Simulation summary

When RuO4 adsorbed on a full inhibitor layer of methanesulfonic acid (bound by MeSO3H + OH* → CH3SO3* + H2O; 0.7 per nm²) on methylated amorphous SiO2 (a model of SiOCH), with 2.8 Si-CH3 and 1.4 OH per nm² (1.45 nm² cell) is calculated with r2SCAN+rVV10 (remark: one patch of a glass that a learned potential made; the slab may have a lower form), the shortest adsorbate–surface Ru–O distance (Ru of the adsorbate, O of the surface) is 3.47 Å, the height of the precursor's Ru relative to the undisturbed layer's topmost non-H atom is -2.1 Å and the Bader charge of the adsorbate is -0.04 e.